First-principles data

r²SCAN on r²SCAN+rVV10 geometries predicts that 2H-WS2 (P63/mmc) with Cl on 1.56% of the S sites (5.7×10²⁰ cm⁻³) (bulk layered crystal, periodic array of neutral dopants, at the undoped r2SCAN+rVV10 lattice, no spin-orbit coupling) (remark: the same calculation in HSE06 missed its lab check) has a calculated shift in band-gap energy when the undoped host is given as many electrons, balanced by a uniform positive background charge of -0.002 eV.
HSE06 on r²SCAN geometries predicts that ZnO (P63mc) at a doping level of 2.6×10²¹ cm⁻³ (6.25% substitution of Zn by Y) (periodic dopants in the neutral charge state, lattice vectors of the r2SCAN-relaxed undoped host, spin-orbit effects omitted) (remark: this method missed its lab check) has a calculated shift in band-gap energy when the undoped host is given as many electrons, balanced by a uniform positive background charge of -0.273 eV, an absorption-edge blueshift for the pristine host with as many added electrons and a uniform compensating background of 1.819 eV, a m*_opt (undoped host + jellium, same electron concentration) of 0.531 m_e and an unscreened free-carrier plasma energy of the undoped crystal with as many electrons and a uniform neutralising background of 2.62 eV.
LAK on r²SCAN geometries gives rhombohedral (R3m) InGaZnO₄ in which 6.25% of the In is replaced by Ta ([Ta] = 7.7×10²⁰ cm⁻³) (non-SOC calculation, crystal with distinct Ga and Zn layers, ordered array of charge-neutral dopants, undoped lattice constants from r2SCAN) (remark: the same calculation in HSE06 missed its lab check) a calculated shift in band-gap energy when the undoped host is given as many electrons, balanced by a uniform positive background charge of 0.020 eV, an absorption-edge blueshift for the pristine host with as many added electrons and a uniform compensating background of 1.433 eV, a m*_opt (undoped host + jellium, same electron concentration) of 0.496 m_e and an unscreened free-carrier plasma energy of the undoped crystal with as many electrons and a uniform neutralising background of 2.06 eV.
TASK on r²SCAN geometries predicts that ZnO (P63mc) at a doping level of 1.2×10²¹ cm⁻³ (2.78% substitution of Zn by Ga) (periodic dopants in the neutral charge state, lattice vectors of the r2SCAN-relaxed undoped host, spin-orbit effects omitted) (remark: the same calculation in HSE06 missed its lab check) has a calculated shift in band-gap energy when the undoped host is given as many electrons, balanced by a uniform positive background charge of -0.068 eV, an absorption-edge blueshift for the pristine host with as many added electrons and a uniform compensating background of 1.225 eV, a m*_opt (undoped host + jellium, same electron concentration) of 0.458 m_e and an unscreened free-carrier plasma energy of the undoped crystal with as many electrons and a uniform neutralising background of 1.88 eV.
r2SCAN predicts that InGaZnO4 (R3m) with Ge on 11.1% of the Ga sites (1.4×10²¹ cm⁻³) (crystal with Ga and Zn in separate layers, periodic array of neutral dopants, at the undoped r2SCAN lattice, no spin-orbit coupling) (remark: the same calculation in HSE06 missed its lab check) has a calculated shift in band-gap energy when the undoped host is given as many electrons, balanced by a uniform positive background charge of -0.002 eV, an absorption-edge blueshift for the pristine host with as many added electrons and a uniform compensating background of 1.355 eV, a m*_opt (undoped host + jellium, same electron concentration) of 0.465 m_e and an unscreened free-carrier plasma energy of the undoped crystal with as many electrons and a uniform neutralising background of 2.01 eV.
TASK on r²SCAN+rVV10 geometries predicts that As-doped 2H-WSe₂ (P63/mmc) with 1% of Se sites substituted (3.2×10²⁰ cm⁻³) (bulk layered compound, periodic impurities in the neutral charge state, lattice vectors from r2SCAN+rVV10 before doping, SOC off) (remark: the same calculation in HSE06 missed its lab check) has a calculated band gap change of the undoped host at the same hole concentration in a jellium background of 0.002 eV.
r2SCAN predicts that SiGe:Bi (F-43m, N_Bi = 3.7×10²⁰ cm⁻³, 1.56% of Ge sites) (ordered alloy supercell, periodic charge-neutral doping, pristine r2SCAN lattice constants, SOC not included) (remark: the same calculation in HSE06 missed its lab check) has a calculated shift in band-gap energy when the undoped host is given as many electrons, balanced by a uniform positive background charge of -0.004 eV, a m*_opt (undoped host + jellium, same electron concentration) of 0.333 m_e and an unscreened free-carrier plasma energy of the undoped crystal with as many electrons and a uniform neutralising background of 1.23 eV.
r2SCAN gives GaAs:S (F-43m, N_S = 3.4×10²⁰ cm⁻³, 1.56% of As sites) (periodic dopants in the neutral charge state, lattice vectors of the r2SCAN-relaxed undoped host, spin-orbit effects omitted) (remark: the same calculation in HSE06 missed its lab check) a calculated shift in band-gap energy when the undoped host is given as many electrons, balanced by a uniform positive background charge of -0.002 eV.
TASK on r²SCAN geometries gives GaN (P63mc) with Sn on 2.78% of the Ga sites (1.2×10²¹ cm⁻³) (periodic array of neutral dopants, at the undoped r2SCAN lattice, no spin-orbit coupling) (remark: the same calculation in HSE06 missed its lab check) a calculated shift in band-gap energy when the undoped host is given as many electrons, balanced by a uniform positive background charge of -0.045 eV, an absorption-edge blueshift for the pristine host with as many added electrons and a uniform compensating background of 1.480 eV, a m*_opt (undoped host + jellium, same electron concentration) of 0.444 m_e and an unscreened free-carrier plasma energy of the undoped crystal with as many electrons and a uniform neutralising background of 1.95 eV.
TASK on r²SCAN geometries gives SiGe:P (F-43m, [P] = 1.5×10²¹ cm⁻³, 6.25% of the Ge sublattice) (ordered alloy supercell, periodic charge-neutral doping, pristine r2SCAN lattice constants, SOC not included) (remark: the same calculation in HSE06 missed its lab check) a calculated shift in band-gap energy when the undoped host is given as many electrons, balanced by a uniform positive background charge of -0.048 eV.
LAK on r²SCAN geometries predicts that GaAs (F-43m) with Si on 3.12% of the As sites (6.9×10²⁰ cm⁻³) (periodic array of neutral dopants, at the undoped r2SCAN lattice, no spin-orbit coupling) (remark: the same calculation in HSE06 missed its lab check) has a calculated band gap change of the undoped host at the same hole concentration in a jellium background of 0.000 eV, a blue shift of the absorption edge of the undoped host at the same hole concentration in jellium of 0.414 eV, an optical mass of the pristine host at the same hole density with compensating jellium of 0.427 m_e and an unscreened plasma energy of the pristine host with as many holes and a uniform compensating background charge of 1.49 eV.
LAK on r²SCAN geometries predicts that Ge (Fd-3m) with In on 1.56% of the Ge sites (6.8×10²⁰ cm⁻³) (periodic array of neutral dopants, at the undoped r2SCAN lattice, no spin-orbit coupling, conduction band edge taken at L) (remark: the same calculation in HSE06 missed its lab check) has a calculated band gap change of the undoped host at the same hole concentration in a jellium background of 0.003 eV, a blue shift of the absorption edge of the undoped host at the same hole concentration in jellium of 0.592 eV, an optical mass of the pristine host at the same hole density with compensating jellium of 0.297 m_e and an unscreened plasma energy of the pristine host with as many holes and a uniform compensating background charge of 1.78 eV.
HSE06 on r²SCAN geometries predicts that Si3Ge (P-4m2) with P on 6.25% of the Ge sites (7.5×10²⁰ cm⁻³) (ordered alloy, periodic array of neutral dopants, at the undoped r2SCAN lattice, no spin-orbit coupling) (remark: this method missed its lab check) has a calculated shift in band-gap energy when the undoped host is given as many electrons, balanced by a uniform positive background charge of -0.038 eV.
r2SCAN gives GaAs:Sn (F-43m, [Sn] = 1.4×10²¹ cm⁻³, 6.25% of the Ga sublattice) (periodic dopants in the neutral charge state, lattice vectors of the r2SCAN-relaxed undoped host, spin-orbit effects omitted) (remark: the same calculation in HSE06 missed its lab check) a calculated shift in band-gap energy when the undoped host is given as many electrons, balanced by a uniform positive background charge of -0.008 eV.
LAK on r²SCAN geometries predicts that SiGe:Tl (F-43m, [Tl] = 1.5×10²¹ cm⁻³, 6.25% of the Ge sublattice) (ordered alloy supercell, periodic charge-neutral doping, pristine r2SCAN lattice constants, SOC not included) (remark: the same calculation in HSE06 missed its lab check) has a calculated band gap change of the undoped host at the same hole concentration in a jellium background of 0.030 eV, an optical mass of the pristine host at the same hole density with compensating jellium of 0.365 m_e and an unscreened plasma energy of the pristine host with as many holes and a uniform compensating background charge of 2.35 eV.
LAK on r²SCAN geometries predicts that GaAs:S (F-43m, [S] = 1.4×10²¹ cm⁻³, 6.25% of the As sublattice) (periodic dopants in the neutral charge state, lattice vectors of the r2SCAN-relaxed undoped host, spin-orbit effects omitted) (remark: the same calculation in HSE06 missed its lab check) has a calculated shift in band-gap energy when the undoped host is given as many electrons, balanced by a uniform positive background charge of -0.011 eV.